Simulation summary

## Ca4P2O [I4/mmm], (100) surface, 8.9 Å film
PBE+D4 results
E_vac − E_CBM: 1.98 eV

## RbAuI3 [C2/m], (100) surface, 5.9 Å film
HSE06@PBE results
E_vac − E_CBM: 4.19 eV

## cuprite-type Ag2O, (111) facet, film thickness 10.7 Å
r²SCAN results
E_vac − E_CBM: 4.51 eV

## GaAlN2 [Pmn21], (100) surface, 4.7 Å film
HSE06@PBE results
E_vac − E_CBM: 3.45 eV

## ordered Sn0.25Si0.25Ge0.5 [R3m, No. 160], (11-20) facet, H-passivated thin film, t = 8.2 Å
WC results
E_vac − E_CBM: 3.39 eV

## Li4NH [I4_1/a, No. 88], (001) facet, film thickness 4.9 Å
HSE06@PBE results
E_vac − E_CBM: 1.30 eV

## K2HCl [R-3m, No. 166], (11-20) facet, film thickness 8.6 Å
GGA-PBE results
E_vac − E_CBM: 1.06 eV

## tetragonal SrTiO3, (100) facet, film thickness 11.1 Å
GGA-PBEsol results
E_vac − E_CBM: 3.76 eV
experimental value: SrTiO3 (perovskite, Pm-3m): electron affinity = 4.1 eV

## LaLuO3 [P3m1, No. 156], (11-20) facet, film thickness 5.6 Å
revPBE results
E_vac − E_CBM: 0.56 eV

## galena (PbS), (110) facet, film thickness 12.5 Å
HSE results
E_vac − E_CBM: 3.27 eV
experimental value: PbS (Fm-3m): electron affinity = 4.6 eV (300 K)

## ordered Na0.5Li0.5Cl [R-3m, No. 166], (11-20) facet, film thickness 9.4 Å
HSE06@PBE results
E_vac − E_CBM: 1.45 eV

## ordered Hf0.5Ti0.5O2 [Pmc2_1, No. 26], (110) facet, film thickness 10.7 Å
LDA+U results
E_vac − E_CBM: 4.10 eV